Calculations on nitrogen on the tellurium site in SnTe (Pnma) (under the most favorable growth conditions for the defect) with r²SCAN+rVV10 with HSE06 band edges yield a defect formation energy at mid-gap of 2.27 eV.